{"compound": "LiY2TlO", "space_group": "No. 123", "method": "r2SCAN meta-GGA", "bulk modulus [GPa]": 81}
{"compound": "alpha-zirconium", "space_group": "No. 194", "method": "r2SCAN meta-GGA", "bulk modulus [GPa]": 95, "measured": "bulk modulus 91 GPa (hexagonal)"}
{"compound": "LiAsTeO6", "space_group": "No. 163", "method": "r2SCAN meta-GGA", "bulk modulus [GPa]": 83}
{"compound": "face-centered cubic aluminum", "method": "r2SCAN meta-GGA", "bulk modulus [GPa]": 93, "measured": "bulk modulus 75 GPa (293 K)"}
{"compound": "K2ZrGe2O7", "space_group": "C2/c", "method": "r2SCAN meta-GGA", "bulk modulus [GPa]": 66}
{"compound": "Ti4AgC3", "space_group": "No. 194", "method": "r2SCAN meta-GGA", "bulk modulus [GPa]": 168}
{"compound": "Mg2Co5B4", "space_group": "No. 55", "method": "r2SCAN meta-GGA", "bulk modulus [GPa]": 209}
{"compound": "Pd5TlAs", "space_group": "No. 123", "method": "r2SCAN meta-GGA", "bulk modulus [GPa]": 152}
{"compound": "Mn2Fe3Al3", "space_group": "Immm", "method": "r2SCAN meta-GGA", "bulk modulus [GPa]": 118}
{"compound": "CuZnCr4Se8", "space_group": "No. 216", "method": "r2SCAN meta-GGA", "bulk modulus [GPa]": 79}
{"compound": "zincblende mercury telluride", "method": "r2SCAN+rVV10", "bulk modulus [GPa]": 43, "measured": "bulk modulus 43 GPa (zincblende)"}
{"compound": "RaSiO3", "space_group": "No. 2", "method": "r2SCAN meta-GGA", "bulk modulus [GPa]": 62}
{"compound": "antifluorite sodium sulfide", "space_group": "No. 225", "method": "r2SCAN+rVV10", "bulk modulus [GPa]": 32, "measured": "bulk modulus 49.4 GPa (antifluorite, isothermal, literature value used as model input)"}
{"compound": "Ta3BeB3", "space_group": "No. 63", "method": "r2SCAN meta-GGA", "bulk modulus [GPa]": 272}
{"compound": "SrZn2As2", "space_group": "P-3m1", "method": "r2SCAN meta-GGA", "bulk modulus [GPa]": 62}
{"compound": "HfNbInC", "space_group": "P-3m1", "method": "r2SCAN meta-GGA", "bulk modulus [GPa]": 154}
{"compound": "BiSb3Se6", "space_group": "No. 26", "method": "r2SCAN+rVV10", "bulk modulus [GPa]": 27}
{"compound": "La2Ru5B4", "space_group": "Fmmm", "method": "r2SCAN meta-GGA", "bulk modulus [GPa]": 179}
{"compound": "Ir4ZnAl3", "space_group": "No. 47", "method": "r2SCAN meta-GGA", "bulk modulus [GPa]": 247}
{"compound": "MgGa2Se2S2", "space_group": "No. 166", "method": "r2SCAN+rVV10", "bulk modulus [GPa]": 39}
{"compound": "Ti2NH", "space_group": "No. 156", "method": "r2SCAN meta-GGA", "bulk modulus [GPa]": 203}
{"compound": "Mg4VO5", "space_group": "No. 139", "method": "r2SCAN+U", "bulk modulus [GPa]": 171}
{"compound": "NdVGe3", "space_group": "No. 194", "method": "r2SCAN meta-GGA", "bulk modulus [GPa]": 94}
{"compound": "HgCdSeS", "space_group": "Cc", "method": "r2SCAN+rVV10", "bulk modulus [GPa]": 58}